{"compound": "Fe1 Pd1 Si2 (100) surface", "space_group": "#4", "system": "13.9 Å thick layer", "method": "DFT-PBE", "remark": "doubtful", "avg. NN distance r_NN [Å]": 2.372, "slab thickness between the outermost nuclei [Å]": 12.44, "shortest interatomic contact [Å]": 2.312}
{"compound": "FeB-type YNi", "space_group": "Pnma", "system": "(001) surface, 5.4 Å film", "method": "DFT-PBEsol", "avg. NN distance r_NN [Å]": 2.522, "slab thickness between the outermost nuclei [Å]": 4.080, "shortest interatomic contact [Å]": 2.447}